First-principles data

At the PBE+D3(BJ) level, a two-dimensional (2D) nanosheet of MnBi₂Se₂Te₂ (R3m, rhombohedral) (number of layers: 2) shows a cleaving energy of 0.5 J m⁻².

In the lab, Ni (Fm-3m) shows a mean surface energy of 1.9 J/m² (at high temperature, weighted wire creep). According to LDA, nickel (1 1 1) (Fm3̄m, cubic) (film thickness 4.1 Å) has a surface energy of 2.6 J m⁻².

According to SevenNet-0 (machine-learned potential), the magnesium cadmium hydride Mg₃CdH₈ (Cmmm, orthorhombic) has a Debye temperature (elastic) of 397.2 K.

According to r²SCAN, Sb substituting for Ti in ilmenite-type ZnTiO3 (R-3) (1 in 8) has a cell length a of 5.109 Å, a lattice parameter c of 13.88 Å, an average distance from the dopant site to its 6 nearest neighbors of 2.007 Å and a per-atom volume change ΔV/V0 of 1.525 %.

According to GGA-PBEsol, L12-ordered Fe₃Pd (1 1 1) (film thickness 4.2 Å) has an electronic DOS in a window of about ±0.2 eV centered on the Fermi energy of 1.300 states/eV per atom, a DOS spin polarization near EF of -78.38 % and a maximum local spin moment of 2.695 μ_B.

At the r²SCAN level, a neutral Pt interstitial in Pt3Ga7 (Im-3m) (40-atom cell, Pt-rich) shows a ΔEf of 0.8 eV.

According to PBE+D3, the (100) surface of SnSiO4 (P-421m) (8.9 Å film) has a conduction band minimum below the vacuum level of 5.6 eV.

In the lab, In2O3 (Ia-3) shows an electron affinity of 4.5 eV. At the GGA-PBEsol level, rhombohedral indium oxide (0001) (film thickness 9.7 Å) shows a conduction band minimum below the vacuum level of 5.1 eV.

At the GGA-PBEsol level, Pb₃SSeTe (112̄0) (P3m1, trigonal) (film thickness 6.6 Å) shows an E_vac − E_VBM of 4.7 eV.

At the GGA-PBE level, Hf substituting for Nb in NbP (I41md) (1 in 18) (remark: doubtful: it includes the strain energy of another functional's geometry) shows an energy of substitution of -0.3 eV.

At the HSE03 level, PbCdSSe (112̄0) (R3m, rhombohedral) (film thickness 4.1 Å) shows an E_vac − E_VBM of 5.5 eV.

According to r²SCAN, a two-dimensional (2D) nanosheet of tungsten molybdenum oxide WMoO₆ (Pm, monoclinic) (1 layer thick) has a hole effective mass (harmonic mean over directions) of 1.188 mₑ.

According to GGA-PBE, Bi replacing Mn (BiMn) in a sheet of manganese thiogallate (1 of 4 replaced) (remark: doubtful) has a vacuum work function of 5.4 eV.

According to GGA-PBEsol, AuCd-type MoPt has an E_f of -0.3 eV/atom.

At the GGA-PBEsol level, the (11-20) surface of Na2PdC2 (P-3m1) (4.5 Å film) shows a conduction band minimum below the vacuum level of 1.9 eV.

At the GGA-PBEsol level, SnTi2O6 (C2) (remark: doubtful: it includes the strain energy of another functional's geometry) shows an E_f of -2.4 eV/atom.

At the PET-OMat-S (machine-learned potential) level, the gallium aluminum arsenide Ga₄AlAs₅ (Cm, monoclinic) shows a volume of 24 Å³/atom.

According to GGA-PBEsol, Sr₂Cu₃O₄Br₂ (I4/mmm, tetragonal) (remark: doubtful) has an electronic DOS in a window of about ±0.4 eV centered on the Fermi energy of 0.307 states/eV per atom, a maximum local spin moment of 0.001 μ_B and a DOS spin polarization near EF of 9.89 %.

According to PET-OMAD-S (machine-learned potential), α-scandium (0001) (film thickness 20.6 Å) has a surface energy of 1.2 J m⁻².

According to PBE+D4, In6TeSe2S3 (Cm) (remark: doubtful: it includes the strain energy of another functional's geometry) has an E_f of -0.5 eV/atom.

According to PBE0@PBE, Li2HfN2 (P-3m1) has a calculated E_gap of 3.7 eV.

At the PBEsol+U level, BST50 (I4mm, tetragonal) (remark: doubtful) shows a volume of 12 Å³/atom.

At the GGA-PBEsol level, the (100) surface of Ga2InAsSb2 (I-4m2) (5.5 Å film) shows a surface energy of 0.2 J m⁻².

According to PW91, the zirconium platinum silicide ZrPtSi (Pnma, orthorhombic) (remark: doubtful: it includes the strain energy of another functional's geometry) has an E_f of -1.2 eV/atom.